Simulation summary

Calculations on extra O atom at an interstitial site near the amorphous HfO2/amorphous In2O3 interface (0.0 Å into amorphous HfO2 from interface 1, bonded to 1 Hf + 2 O at charge +2 and to 2 Hf + 1 In at charge -2) with HISS (remark: one site in one model; the same calculation in HSE06 missed its lab check) yield a transition level above valence band of amorphous In2O3 (+1/0) of 1.43 eV and a transition level above valence band of amorphous In2O3 (0/-2) of 2.37 eV.